Calculated properties

Q: What does r²SCAN+rVV10 give for AgBr2Cs in I-4m2, No. 119?
A: The magnetic moment is 0.00 μB per atom.

Task: estimate the r²SCAN result for CoGeRh2 in I4/mmm, No. 139.
Answer: magnetic moment 0.71 μB per atom

Task: estimate the r²SCAN result for VW3 in Fm-3m, No. 225.
Answer: magnetic moment 0.00 μB per atom

Task: estimate the r²SCAN+rVV10 result for CoO(OH)·H2O in Cm.
Answer: magnetic moment 0.00 μB per atom

Q: What does r²SCAN+rVV10 give for CaCl4Rb2 in I4/mmm, No. 139?
A: The magnetic moment is 0.00 μB per atom.

Task: estimate the GGA-PBE result for BrNTi in Pmmn, No. 59.
Answer: magnetic moment 0.00 μB per atom

Task: estimate the r²SCAN+U+rVV10 result for Ca2MnO6Sb in P-1, No. 2.
Answer: magnetic moment 0.40 μB per atom

Q: What does GGA-PBE give for Cu3S4 in P-4, No. 81?
A: The magnetic moment is 0.00 μB per atom.

Task: estimate the r²SCAN+rVV10 result for AlF5Pb in Cmmm, No. 65.
Answer: magnetic moment 0.00 μB per atom

Task: estimate the r²SCAN result for Na2O2 in P-62m.
Answer: magnetic moment 0.00 μB per atom

Q: What does r²SCAN give for Na3O13Sb5 in R3m, No. 160?
A: The magnetic moment is 0.00 μB per atom.

Task: estimate the r²SCAN result for GeMnPd2 in P6_3/mmc, No. 194.
Answer: magnetic moment 0.00 μB per atom
When GeMnPd2 (L2_1, Fm-3m) is measured, the saturation moment per atom is 0.8 μB (additional phase present).

Q: What does r²SCAN+rVV10 give for O6PtSi2 in P4_2/mnm, No. 136?
A: The magnetic moment is 0.00 μB per atom.

Task: estimate the r²SCAN result for Al2O4Sr in C2, No. 5.
Answer: magnetic moment 0.00 μB per atom

Q: What does r²SCAN+rVV10 give for IInSe in P6_3mc, No. 186?
A: The magnetic moment is 0.00 μB per atom.

Task: estimate the r²SCAN result for Cs2ScTlH6 in Fm-3m.
Answer: magnetic moment 0.00 μB per atom